DFT results

Ag2CuAsTe4 (I-4), -1% biaxial strain in the (110) plane | DFT (r2SCAN) | cell parameter along the c axis 11.77 angstrom | mass density 6.102 g/cm^3 | nearest-neighbor distance averaged over all atoms 2.605 angstrom | shortest As–X distance (X in the first shell) 2.647 angstrom | longest As bond length in the first coordination shell 2.655 angstrom | strain perpendicular to the (110) plane 1.019 %
Be3ZnSeTe3 (Pm), -2% biaxial strain in the (100) plane | PET-OMAD-S (machine-learned potential) | V/N 21.5 Å3/atom
Mg2STe (P3m1) | sX-LDA | V/N 26.2 Å3/atom
Sr2LuBiO6 (Fm-3m) | DFT (PBEsol) (remark: doubtful) | mh* (harmonic average over directions) 0.874 m_e